Calculated properties

gaseous CoO, name: cobalt monoxide by r2SCAN-D4//ωB97X-D3(BJ) (remark: not checked against measurements) -> vertical IE 8.66 eV, IP_ad 8.66 eV, vertical electron affinity 1.52 eV
gaseous BOI, name: iodooxoboron by B2GP-PLYP-D3(BJ)//ωB97X-D3(BJ) (remark: not checked against measurements) -> vertical IE 10.98 eV, IP_ad 10.92 eV, AEA 0.68 eV, anion vertical detachment energy 2.27 eV